First-principles data

the dissociation of an isolated C2H5F molecule into CH2FCH2 and H⁻ upon capture of a free electron (parent molecule: fluoroethane) was studied in r²SCAN-D4//ωB97X-D3(BJ) (remark: not checked against measurements), where its thermochemical threshold energy at 0 K equals 3.45 eV. the gas-phase dissociative electron attachment e⁻ + RuCpH → RuH + Cp⁻ was studied in PBE0-D3(BJ)//ωB97X-D3(BJ) (remark: not checked against measurements), where its thermochemical threshold energy at 0 K equals 1.87 eV. Within r²SCAN-D4//ωB97X-D3(BJ), the gas-phase ion-pair formation e⁻ + InH(NEtMe) → InH⁻ + NEtMe⁺ (rearranged) + e⁻ (remark: not checked against measurements) is found to have a thermochemical threshold energy at 0 K of 6.01 eV. Within CCSD(T)//ωB97X-D3(BJ), the gas-phase ion-pair formation e⁻ + SiMe2(NMe2) → SiMe2⁺ + NMe2⁻ + e⁻ (remark: not checked against measurements) is found to have a thermochemical threshold energy at 0 K of 10.25 eV. Within ωB97M-V//ωB97X-D3(BJ), the gas-phase ion-pair formation e⁻ + Mo(CO)2(N2) → Mo(CO)(N2)⁻ + CO⁺ + e⁻ (remark: not checked against measurements; the double hybrid and the other functionals disagree; a ground state's spin is unsure; spin-contaminated) is found to have a thermochemical threshold energy at 0 K of 15.49 eV. Within PBE0-D3(BJ)//ωB97X-D3(BJ), the gas-phase dissociative electron attachment e⁻ + Si(tBu)Cl2 → Si(tBu)Cl⁻ + Cl (remark: not checked against measurements) is found to have a thermochemical threshold energy at 0 K of 2.51 eV. the gas-phase dissociative electron attachment e⁻ + AlMe2(NHMe) → AlMe2⁻ + NHMe was studied in r²SCAN-D4//ωB97X-D3(BJ) (remark: not checked against measurements), where its thermochemical threshold energy at 0 K equals 3.35 eV. the gas-phase dissociative electron attachment e⁻ + AsH2(CF3) → AsH(CF3)⁻ + H was studied in ωB97M-V//ωB97X-D3(BJ) (remark: not checked against measurements), where its thermochemical threshold energy at 0 K equals 1.18 eV.